Formula  Symmetry  Case  Functional  Remark  Result
quartz (silicon(IV) oxide)  P3_221, #154  Si-site vacancy complexed with an interstitial Li atom, charge -2, spin 1/2, about C1 symmetry, nucleus: O with 2 Si at 1.60 to 1.65 Å, 4.83 Å from the atom with the most spin  r2SCAN on HSE06 geometries  HSE06, which gave the structure, may spread the hole too far  quadrupole coupling eQVzz/h of ¹⁷O -5.34 MHz; net spin on the atom (in its Voronoi cell) 0.014 electrons
monoclinic hafnium(IV) oxide  -  Al atom occupying a Hf lattice site complexed with a N atom occupying an O lattice site, charge +1, spin 1/2, on the O site with 3 Hf at a mean 2.08 Å, about C1 symmetry, nucleus: O with 3 Hf at 2.06 to 2.11 Å, 2.62 Å from the atom with the most spin  r2SCAN on HSE06 geometries  this charge is never the stable one  quadrupole coupling eQVzz/h of ¹⁷O 0.95 MHz; net spin on the atom (in its Voronoi cell) 0.017 electrons
indium gallium zinc oxide  P2/m, #10  Ag atom occupying a Ga lattice site, Ga and Zn ordered in rows, charge +1, spin 1/2, about Cs symmetry, nucleus: O with 1 Ga at 1.86 Å, 1 Ag at 2.00 Å and 1 Zn at 2.02 Å, 3.48 Å from the atom with the most spin, mean of 2 alike  PBEsol on HSE06 geometries  the sign means little, as η is near 1  quadrupole coupling eQVzz/h of ¹⁷O 6.08 MHz
α-Al2O3  R-3c  F on O's site next to a vacancy of Al, charge 0, spin 1, about C1 symmetry, nucleus: O with 4 Al at 1.86 to 2.07 Å, 2.29 Å from the atom with the most spin  r2SCAN on HSE06 geometries  -  quadrupole coupling eQVzz/h of ¹⁷O 3.31 MHz; net spin on the atom (in its Voronoi cell) 0.147 electrons
monoclinic ZrO2  P21/c  Sn on Zr's site, charge +1, spin 1/2, about C1 symmetry, nucleus: O with 3 Zr at 2.04 to 2.18 Å, 2.87 Å from the atom with the most spin  r2SCAN on HSE06 geometries  -  quadrupole coupling eQVzz/h of ¹⁷O -1.26 MHz; net spin on the atom (in its Voronoi cell) 0.055 electrons